Computed values

We ran r2SCAN on HfInB (space group P-3m1) and found that its net magnetic moment μ is 0.00 μB per atom.
We ran r2SCAN+rVV10 on Na3DyCl6 (space group C2, No. 5) (remark: 4f moments left out) and found that its net magnetic moment μ is 0.00 μB per atom.
When NaLi3I3Cl (space group Pm-3m) is calculated with HSE06, the E_f is -1.41 eV atom⁻¹.
When the NV defect (q = −1) in 3C-SiC with one C atom in a back position and strain components of −2%, −2% and 0% is calculated with PBE spin-spin tensor, the axial zero-field splitting (ZFS) constant D is 2278 MHz and the E (ZFS) is 447 MHz.
We ran r2SCAN on KNaCa2H6 (space group Pmc21, No. 26) and found that its calculated minimum direct band gap is 3.52 eV.
We ran r2SCAN on K2ZrO2(O2) (space group C2/c, No. 15) and found that its ρ_calc is 3.32 g/cm3 and its energy of cohesion is 5.00 eV atom⁻¹.
We ran r2SCAN on interstitial H in Pd13Tl3 (space group P4/mmm) and found that its interstitial hydrogen binding energy is 0.48 eV, its lattice volume expansion due to a single hydrogen interstitial is 2.3 Å^3 and its change in total magnetic moment of the cell on adding one H atom is 0.31 μ_B.
When defect chalcopyrite CdGa2Se4 (space group I-4) is calculated with r2SCAN, the high-frequency dielectric constant ε∞ (r2SCAN) is 6.73. Experimentally, CdGa2Se4 (I-4) has an electronic permittivity of 6.7 (in the basal plane).